Computed values

Formula  Symmetry  Case  Theory  Ionisation energy [eV]  experiment
trigonal Si2CGe  P3m1  (11-20) surface, film 3.4 angstroms in thickness  LDA  4.98  -
hexagonal ZnSe  -  (10-10) surface, film 3.4 angstroms in thickness  GGA-PBEsol  5.72  ZnSe (F-43m): ionisation energy 6.7 eV (sum of band gap and electron affinity)